Computed values

Task: estimate the LAK on r2SCAN geometries result for an In atom (bonded to 4 O; 3.11 Å from the defect) at an O vacancy (charge +2; the missing O was bonded to 3 In; nearest metals In at 2.3 Å, In at 2.3 Å, In at 2.5 Å, In at 3.1 Å and In at 3.2 Å) in amorphous In-Ga-Zn oxide (In:Ga:Zn = 10:1:1) (remark: such values missed their lab check, which had only other elements; a learned potential made the glass).
Answer: ¹¹⁵In quadrupolar coupling constant C_Q 168 MHz

Task: estimate the ωB97M-V//ωB97X-D3(BJ) result for the gas-phase dissociative electron attachment e⁻ + Nb(NtBu)Cl2 → NbCl2 + NtBu⁻ (remark: not checked against measurements).
Answer: thermochemical onset at 0 K 4.98 eV

Q: What does DFT (r2SCAN) give for the B atom at the [1-100]-axis symmetric tilt grain boundary on the (11-23) plane of hcp Ru (0.83 nm² per solute atom) (remark: not checked against measurements; the host has moments that may be an artifact)?
A: The free-surface segregation energy from an interstitial site in bulk Ru (negative if bound), solute left where the cleavage finds it is -1.98 eV.

Task: estimate the BEEF-vdW on rescaled rev-vdW-DF2 geometries result for one antimony atom incorporated in MnP-type RhSi at the rhodium lattice site 0.8 Å below the (011) surface terminated by silicon (b < a < c setting, Sb relaxes off-site) (remark: the same calculation in rev-vdW-DF2 missed its lab check on pure metals; reference state: a whole plane shifted sideways, so it may depend on the slab's size; reference state: metastable, as a structure with a displaced host atom lies lower).
Answer: E_segr from a like site at 3.3 Å depth to this site (negative if exothermic) -1.88 eV

Q: What does HISS + one-dimensional multiphonon theory with HSE06 coupling give for an As-for-N substitution in beta-silicon nitride (on N bonded to 3 Si at 1.73 Å on average, magnetization 0 μB per cell at charge +2 and 1 μB per cell at charge +1) (remark: one charge is never the lowest (negative U); from an extrapolated curve; other routes probably dominate; depends on where the coupling is taken; such values missed their lab check badly, and real capture can be far faster)?
A: The direct MPE electron capture cross section at 300 K (initial charge +2) is 5.4e-22 cm².

Q: What does r2SCAN on HSE06 geometries give for Ge on Si's site next to a vacancy of Si in diamond cubic Si (Fd-3m) (charge -1, spin 3/2, about C3v symmetry, nucleus: Si with 3 Si at 2.36 to 2.37 Å, with the most spin, mean of 3 alike) (remark: the ground state is unsure)?
A: The integrated spin magnetization in the atom's Voronoi volume is 0.447 electrons.

Q: What does r2SCAN+rVV10 give for B3-type AlN with In at 50% cation-site occupancy (no applied stress, one SQS realization with cell contents Al24In24N48) (remark: not checked against measurements)?
A: The energy referenced to the wurtzite polymorph is 16.2 meV per formula unit.

Task: estimate the hybrid DFT (HSE06) result for a F-for-O substitution in HfSiO4 (hafnium silicate) (I4_1/amd) (charge 0, spin 1/2, about Cs symmetry, nucleus: Si with 4 O at 1.64 to 1.66 Å and 1 Si at 2.66 Å, 2.66 Å from the atom with the most spin) (remark: this charge is never the stable one).
Answer: integrated spin magnetization in the atom's Voronoi volume 0.098 electrons, N_p↑ − N_p↓ in the atom's PAW sphere 0.012 electrons and d-projected spin magnetization within the atom's PAW sphere 0.016 electrons

Task: estimate the HSE06-D3(BJ)//r2SCAN+rVV10 result for the ligand transfer F* + Al(CH3)3 → CH3* + AlF(CH3)2, which hands CH3 to a top Ga atom (originally bonded to 3 F and 2 O) on fluorinated β-Ga2O3(010), with 11.6 F per nm² (1.37 nm² cell) (remark: r2SCAN+rVV10 missed its lab check on barriers; the saddle may be that of another motion; the surface is metastable, as it has a lower form).
Answer: transition-state energy vs. reactants at infinite separation -2.17 eV, E_TS − E_products(ads) 0.72 eV and maximum energy climb along the path through desorption, from any state to a later one 1.54 eV

Task: estimate the DFT (PBEsol) result for TiO2 in the rutile structure ((101) film strained 50% of the way to the lattice of MoO2, space group P1, the ideal rutile cell's axes) (remark: the same calculation in PBEsol on the r2SCAN+rVV10 structure missed its lab check).
Answer: ion-clamped dielectric constant in the a direction 6.75, high-frequency dielectric constant along b 6.91 and electronic (ion-clamped) permittivity along c 8.61

Q: What does r2SCAN ΔSCF on HSE06 geometries give for an O atom (bonded to 1 Al at 1.84 Å and 2 Hf at 2.08 to 2.12 Å; 2.8 Å from the defect's centre; 1.7 Å into the amorphous HfO2 from the interface) at an O vacancy (charge +1; spin moment 1 μB; 3.1 Å into the amorphous HfO2 from the interface) in a stack of amorphous HfO2 on amorphous Al2O3 (remark: atoms' shifts narrowly missed their lab check; one small model of the interface; the mean of any spin-split line)?
A: The O 1s binding energy shift relative to the average inside the defect-free amorphous HfO2 is 0.74 eV.

Task: estimate the harmonic transition-state theory on optB88-vdW//rev-vdW-DF2 result for the reaction AlH2(Cp)* → AlH2* + (Cp)* on Al/Rh-terminated RhAl(110) (remark: the same calculation in rev-vdW-DF2 missed its lab check on barriers).
Answer: log10 of the forward rate constant in s⁻¹ at 200 °C 10.6, log10 of the forward rate constant in s⁻¹ at 300 °C 11.1, log10 of the forward rate constant in s⁻¹ at 400 °C 11.5, log10 k_b (s⁻¹ per site, unit coverages) at 300 °C 10.2 and log10 γ at 300 °C, γ = reaction probability per gas-surface collision 0.0

Task: estimate the transition-state theory on PBE0-D3(BJ) result for the gas-phase reaction Sn(iPr)(NMe2)3 + H2O → Sn(NMe2)3(OH) + C3H8 (remark: not checked against measurements; the barrier from the reactants' complex may be much higher).
Answer: log10 of the rate per molecule in s⁻¹ at a co-reactant partial pressure of 100 Pa and 200 °C -12.4, log10 of the rate per molecule in s⁻¹ at a co-reactant partial pressure of 100 Pa and 300 °C -9.8 and log10 of the rate per molecule in s⁻¹ at a co-reactant partial pressure of 100 Pa and 400 °C -7.9

Q: What does r2SCAN+rVV10 on rescaled rev-vdW-DF2 geometries give for one Br-for-Si substitution 5.3 Å deep in ZrSi2(021) with Si termination (axes c < a < b) (remark: the same calculation in rev-vdW-DF2 missed its lab check on pure metals)?
A: The substitutional formation energy E_f (μ_Br from gaseous HBr minus 1/2 H2, μ_Si from bulk solid Si) is 1.80 eV.

Task: estimate the r2SCAN on r2SCAN+rVV10 geometries result for a Cl atom (bonded to Al of the surface) of reacted SnCl4 (split into Cl3Sn (on Al and O) and Cl (on Al)) on pristine (0001) facet of α-phase Al2O3 (coverage 0.73 × 10¹⁴ cm⁻²) (remark: other products may be lower).
Answer: ground-state Bader charge of Cl -0.85 e, QTAIM charge of Cl in the presence of the core hole, including the hole's charge 0.03 e and screening electrons gained by the adsorbate with the core hole (Bader count, which overstates charge transfer) 0.13

Experimentally, Cu (Fm-3m) has a mean surface energy of 1.75 J/m² (in ultra high vacuum or helium).
Q: What does r2SCAN+rVV10 on rescaled PBEsol geometries give for the (501) surface of Cu (copper) (Fm-3m) (vicinal to (100), no surface reconstruction) (remark: not checked against measurements)?
A: The specific surface energy is 2.12 J m-2.